DFT results

crystal  case  functional  newly formed O–H bond distance in the product state [Å]
bare α-quartz SiO2(0001), dangling bonds closed as Si–O–Si bridges  etch step (*O)SiF3 + HCl(g) → *OH + SiClF3(g) (HCl breaking the last Si-O back bond; once the site has reacted with 3 HF), 1.44 nm² surface cell  r2SCAN+rVV10  0.97